{"formula": "Ru(0001) with one hcp-bound O atom per four top-layer Ru atoms (2×2 periodicity)", "case": "surface Ru atom (bonded to O and 9 Ru, and to Zn of the adsorbate; 1.2 Å below the adsorbate-free surface's top heavy atom) beside intact adsorbed ZnEt2, surface concentration Γ = 0.57 nm⁻²", "xc": "RPBE ΔSCF on r2SCAN+rVV10 geometries", "remark": "its lab check passed, but had no case like this; at best metastable, as a reacted form is lower", "Ru 3d5/2 BE (vs. EF, one-point calibration to experiment) [eV]": 279.98, "Ru 3d5/2 binding energy shift relative to the substrate peak [eV]": -0.01}
{"formula": "p(2×2)-O/Pt(111) (0.25 ML, fcc hollow)", "case": "Ru atom (in C5H5Ru; bonded to 5 C, and to O and 2 Pt of the surface) of the adsorbed product of the step RuCp2 → Ru(C5H5)* + C5H5*, surface concentration Γ = 0.94 nm⁻²", "xc": "PBEsol ΔSCF on r2SCAN+rVV10 geometries", "remark": "its lab check passed, but had no case like this; the program warned about the relaxation's electronic state; its calibration, in a metal, may not carry over; the product may have lower forms; less sure for a transition metal in a compound", "Ru 3d5/2 BE (vs. EF, one-point calibration to experiment) [eV]": 280.19}